DFT results

When a 2D sheet of VOCl (vanadium oxymonochloride) (space group Pmmn, no. 59) (N = 2 layers) is calculated with rev-vdW-DF2, the cleaving energy is 0.23 J/m2. When the Mn2Ga5 (100) surface (space group P4/mbm, no. 127) (4.3 Å thick film) is calculated with r²SCAN, the total magnetic moment per atom is 1.08 Bohr magnetons per atom. When MgNiO2 (space group Pmmm, no. 47) is calculated with GW (G0W0 from r2SCAN), the computed maximum gap around the Fermi energy is 4.394 eV and the computed gap between the highest occupied and lowest unoccupied levels is 4.394 eV. When a neutral copper monovacancy (5-fold site) in La2PdCu3Ge4 (space group P-4m2, no. 115) (30-atom simulation cell) is calculated with r²SCAN, the electronic density of states near the Fermi level (within about 0.4 eV) is 0.439 states/eV per atom. When La12Ag2AuZn6Al3 (space group C2/m, no. 12) is calculated with r2SCAN+SOC, the electronic density of states near the Fermi level (within about 0.4 eV) is 0.856 states/eV per atom. We ran PBEsol on the TaV4Mo5 (110) surface (space group P4/mmm, no. 123) (8.7 Å thick film) and found that its vacuum work function is 4.66 eV. We ran TASK on a 2D sheet of ZrVS2Se2 (space group P2/m, no. 10) (N = 2 layers) and found that its total magnetic moment per atom is 0.18 Bohr magnetons per atom. When Cd4Zn4Te3S5 (space group Cm) is calculated with PBEsol+D3(BJ), the electron effective mass m* is 0.12 m_0.